(0001)-oriented hexagonal-diamond Ge surface in P63/mmc, 6.7 Å film, hydrogen-capped by rSCAN (remark: doubtful: it includes the strain energy of another functional's geometry) -> surface energy γ relative to the bulk crystal and gas-phase H2 0.253 J/m2
zinc-blende SiGe in F-43m, (110) surface, 7.9 Å film, hydrogen-capped by PET-OMat-S (machine-learned potential) -> surface energy γ relative to the bulk crystal and gas-phase H2 0.157 J/m2
(110)-oriented zinc-blende SiC surface, 6.2 Å film, hydrogen-capped by PBE (remark: doubtful: it includes the strain energy of another functional's geometry) -> surface energy γ relative to the bulk crystal and gas-phase H2 -0.073 J/m2